Y2CuTe in Cmcm / PBEsol / computed bandgap 0.0 eV
Ta2TiCr3P3 in Amm2 / HSE12s / computed bandgap 0.0 eV
Rh2CaGe2(100) in I4/mmm, 6.2 Å film / HSE06 / computed bandgap 0.0 eV
AlInMg(100) in P4/nmm, 7.7 Å film / HSE06 / computed bandgap 0.0 eV